Within r²SCAN, an In atom (bonded to 4 O at 2.02 to 2.10 Å) in InGaZnO4 in a low-density amorphous state at 4.75 g/cm³ (defect-free quenched configuration #4) (remark: such values missed their lab check, which had only other elements; a learned potential made the glass) is found to have a quadrupole coupling C_Q of ¹¹⁵In of 340 MHz and a field-gradient asymmetry η of 0.72.

(ethylcyclopentadienyl)(pyrrolyl)ruthenium adsorbed on a full inhibitor layer of acetic acid (bound by AcOH + OH* → C2H3O2* + H2O; 3.4 per nm²), less one molecule per cell, on a-SiO2 with an OH site density of 4.1 sites/nm² (1.45 nm² surface unit cell) was studied in optB88-vdW//r2SCAN+rVV10 (remark: not checked against measurements; one patch of a glass that a learned potential made; the slab has a lower form), where its molecular adsorption energy (negative if bound) equals -1.31 eV.